(211) twin boundary in θ-CuAl$_2$ with Ag at the Cu site, boundary loaded with 1.36 solute atoms per nm² / r2SCAN (remark: not checked against measurements; may include another fault beside the boundary) / segregation energy at the most favourable site relative to the corresponding bulk CuAl$_2$ site, negative if bound: -0.17 eV